DFT results

Calculations on the reaction N-H* + AlMe3 → N-AlMe2* + CH4 (first ligand exchange) on (101)-oriented alpha-cristobalite SiO<sub>2</sub> with a surface concentration of 4.9 NH<sub>2</sub>/nm2 (cell area 1.63 nm²) with HSE06-D3(BJ)//r2SCAN+rVV10 (remark: r2SCAN+rVV10 missed its lab check on barriers; the surface is metastable, as it has a lower form) yield a barrier height ΔE‡ referenced to the adsorbed reactant state of 1.26 eV, an E(TS) − E(separated reactants) of -0.31 eV and a transition-state energy relative to the adsorbed products of 1.42 eV.
With HSE06-D3(BJ)//r2SCAN+rVV10 with a CCSD(T) cluster correction, we obtain for the etch step (*Si)GeHCl2 + HF(g) + H2O(g) → *SiH + GeHCl2F(g) + H2O(g) (HF breaking the last Ge-Si back bond, with H2O as the proton's relay) on Si(111) with a monolayer of H (one on each outermost Si atom) (cell area 1.15 nm²) (remark: r2SCAN+rVV10 missed its lab check on barriers) a ΔE‡ relative to the adsorbed reactants of 2.49 eV, a ΔE‡ measured from the separated reactants of 1.79 eV and a transition-state energy relative to the adsorbed products of 2.11 eV.